Simulation summary

According to r²SCAN, Nb12AlGe2Sb [Fm-3] has a formation enthalpy of -0.30 eV atom⁻¹.
According to r²SCAN, SrPt [#63] has a solar absorptance α_s (flat surface) of 55 %, a Q_LSP (−ε′/ε″) at 633 nm of 0.00, a 633 nm reflectivity of 41 % and a daylight transmittance at a film thickness of 10 nm of 36 %.